[MACE-MPA-0 (machine-learned potential)] WCuAl in P4/nmm: highest zone-centre vibration of the computed cell = 261.5 cm⁻¹
[MACE-MPA-0 (machine-learned potential)] GaFeIrSc in F4̄3m: lowest optical phonon at the zone centre (negative if imaginary) = 137.7 cm⁻¹
[rev-vdW-DF2] Ta2NbMoP4 in Pmm2: density of states within about 0.2 eV of the Fermi level = 0.358 states/eV per atom
[DFT-PBEsol] K4AuCl3 in Pm-3m (remark: without LO-TO splitting): highest zone-center phonon = 137 cm-1
[HISS] Zn₂RuLa₃ in P4/mmm: theoretical band gap = 0.00 eV
[DFT-PBEsol] BaSeCl in Immm (remark: without LO-TO splitting): highest zone-center phonon = 261 cm-1
[hybrid DFT (HSE06)] Sc₂MgB₆ in P6/mmm: formation energy = -0.66 eV/atom
[DFT-PBEsol] Be₄Si₃CN₈ in C2, -3.6% uniaxial strain parallel to [001]: static dielectric constant = 8.7
[RPA@PBEsol] CoNiS₂ in R3̄m (remark: doubtful: it includes the strain energy of another functional's geometry): formation energy = -0.26 eV/atom
[DFT (r2SCAN)] Ga4S4TeSe in Imm2, on the lattice of Al4S4TeSe: theoretical band gap = 2.46 eV
[DFT-PBEsol] TiSc₂N₃ in Immm, fixed Sc₂ZrN₃ cell: density of states within about 0.2 eV of the Fermi level = 0.261 states/eV per atom, Drude plasma energy (mean over directions) = 4.684 eV, resistivity times mean free path, ρλ (mean over directions) = 13.78 10⁻¹⁶ Ω m²
[DFT (r2SCAN)] V₂NbC₂ in R3̄m: formation energy = -0.62 eV/atom
[GAM] ordered In₀.₄Ga₀.₂Al₀.₄Sb in R3m, at 0.5 gigapascals: volume = 33.5 Å³/atom
[PET-OMAD-S (machine-learned potential)] half-Heusler IrTiAs: bulk modulus = 154 GPa
[r2SCAN+SOC] SnCu₂Au₂Sb in I4mm, (001)-plane biaxial strain: +2%: density of states within about 0.2 eV of the Fermi level = 0.276 states/eV per atom
[DFT (r2SCAN)] ordered Mg₀.₆Zn₀.₄O in Immm, at 4 gigapascals: mean lattice thermal conductivity at 300 K = 16.54 W/(m K), mean lattice thermal conductivity at 300 K with a single isotope of each element = 16.93 W/(m K)
[r2SCAN+rVV10] Al₂InLuO₆ in P3̄m1: hole mass (harmonic mean over directions) = 1.837 m_e
[DFT-PBEsol] MgCd3Zn2Se6 in P3m1: elastic constant C13 = 37.94 GPa, elastic constant C33 = 95.64 GPa, elastic constant C44 = 14.52 GPa, Poisson's ratio (Hill average) = 0.355, longitudinal speed of sound in a polycrystal = 3.853 km/s, transverse speed of sound in a polycrystal = 1.829 km/s
[hybrid DFT (HSE06)] Hf₄C₂AsSe in P6̄m2: density of states within about 0.2 eV of the Fermi level = 0.271 states/eV per atom
[vdW-DF] Ir₂BaBP in I4mm: density of states within about 0.2 eV of the Fermi level = 0.274 states/eV per atom
[DFT (r2SCAN)] MgAu₂SiO₄ in C2/m: formation energy = -1.79 eV/atom
[DFT (r2SCAN)] Rh₃Zn in I4/mmm: resistivity from phonons at 300 K (in the basal plane) = 9.034 μΩ cm, resistivity from phonons at 300 K (along c) = 22.26 μΩ cm, electron-phonon coupling constant λ = 0.201, electrons' mean free path at 300 K = 11.29 nm
[hybrid DFT (HSE06)] GaAcCaO₄ in I4mm, fixed SrAcGaO₄ cell: theoretical smallest direct gap = 4.941 eV
[vdW-DF3-opt1] Zr4S7Te in R3m: formation energy = -1.61 eV/atom